Computed values

When triclinic La3NiGeS7 (No. 1) is calculated with DFT (r2SCAN), the modulus of rigidity (G) is 28.7 GPa, the modulus of elasticity is 74.9 GPa, the Poisson's ratio is 0.31, the crystal density is 4.67 g/cm^3, the bulk modulus is 64.0 GPa and the Ranganathan–Ostoja-Starzewski anisotropy index is 0.18.

When rhombohedral KAg2IrCl6 (No. 148) is calculated with r2SCAN+rVV10, the mean net atomic charge of K from Bader analysis is 0.87 e, the mean net atomic charge of Ag from Bader analysis is 0.59 e, the mean net atomic charge of Ir from Bader analysis is 1.08 e and the mean net atomic charge of Cl from Bader analysis is -0.52 e.

When rhombohedral Co6NiPt12 (No. 148) is calculated with DFT (r2SCAN), the magnitude of ms(Co) with SOC is 2.17 μB, the magnitude of ms(Ni) with SOC is 0.88 μB, the magnitude of ms(Pt) with SOC is 0.35 μB and the net spin magnetic moment including spin–orbit interaction is 17.08 μB per formula unit.

We ran r2SCAN+rVV10 on tetragonal Ba3SrBr8 (No. 139) and found that its formation energy from the elements is -2.50 eV atom⁻¹.

When clinopyroxene CaZnGe2O6 (No. 15) is calculated with r2SCAN with spin–orbit coupling, the VB spin splitting is 0.00 meV, the valence-band spin-splitting strength αv is 0.00 eV Å, the CB spin splitting is 0.00 meV and the conduction band spin splitting parameter αc is 0.00 eV Å.

We ran DFT (r2SCAN) on MnPd6Pt (Fm-3m) and found that its dNN(Mn–Pd) is 2.76 angstrom and its dNN(Pd–Pt) is 2.76 angstrom.

We ran r2SCAN+rVV10 on rhombohedral BaSrSeS (No. 160) and found that its calculated band gap is 2.45 eV.

When tetragonal YPa4S5 (No. 87) is calculated with hybrid DFT (HSE06), the maximum absolute site-projected moment within Pa spheres is 0.83 μB.

When monoclinic Fr2RuO2F4 (No. 12) is calculated with DFT (r2SCAN), the average electron effective mass is 6.30 mₑ.

When rhombohedral K2Ca(TeO3)2 (No. 166) is calculated with r2SCAN shifted to the HSE06 gap, the refractive index for 589 nm light polarised normal to the c axis is 1.89 and the refractive index along the c axis at 589 nm is 1.71.

We ran DFT (r2SCAN) on monoclinic Ba2CoN2 (No. 12) and found that its mean net atomic charge of Ba from Bader analysis is 1.28 e, its mean net atomic charge of Co from Bader analysis is 0.55 e and its mean net atomic charge of N from Bader analysis is -1.56 e.

We ran r2SCAN+rVV10 on C10H10F2O6 (P-1) and found that its F 2p orbital occupancy per atom is 5.3 and its VBM-referenced center of mass of the occupied F 2p partial DOS is -5.14 eV.

When TiRh6Al (P4/mmm) is calculated with DFT (r2SCAN), the volume is 13.8 Å³/atom.

When orthorhombic Ag2InSbS4 (No. 31) is calculated with r2SCAN+rVV10, the average electron effective mass is 0.43 mₑ.

We ran hybrid DFT (HSE06) on alpha-stannous pyrophosphate and found that its calculated band gap is 4.47 eV.

When monoclinic Ba2Zr3S8 (No. 12) is calculated with r2SCAN with spin–orbit coupling, the electronic band gap at the r2SCAN+SOC level is 1.82 eV.